With r²SCAN+rVV10, we obtain for β-Si3N4(0001) with 6.0 NH2 and 6.0 NH per nm², after replacing 2.0 NH2 per nm² by Cl (1.50 nm² surface cell) a modification-induced vacuum level shift, measured against the potential deep inside the slab of 0.83 eV.
With r²SCAN ΔSCF, we obtain for Ge on Si's site next to interstitial F in diamond cubic Si (Fd-3m) (charge -1, atom: Si with 1 F at 1.88 Å, 3 Si at 2.37 Å and 1 Ge at 2.48 Å, 1.9 Å from the defect) (remark: such values missed their lab check; one k-point can split like atoms by about 0.3 eV; the frozen core may make Si's shifts 10 to 20% too large) a Si 2p core-level binding energy shift from the defect-free crystal of -0.04 eV, an initial-state Si 2p binding-energy shift with respect to the pristine crystal of -0.05 eV and a ΔE_B(Si 2p) due to final-state effects (vs. the pristine host) of 0.01 eV.